crystal; case; method; remark; ²H NMR quadrupolar coupling parameter C_Q [MHz]; EFG asymmetry parameter η
amorphous In-Ga-O with In:Ga = 1:2; "H atom (neighbours Ga at 1.62 Å (which has 5 O), In at 2.07 Å (5 O); nearest O at 2.32 and 2.38 Å) at interstitial H (charge -1; as H on metal; nearest metals Ga at 1.6 Å, In at 2.1 Å, Ga at 2.8 Å, Ga at 2.8 Å and Ga at 2.8 Å)"; r2SCAN; "such values missed their lab check, which had only other elements; a learned potential made the glass; usually not the lowest form at this charge"; 0.053; 0.49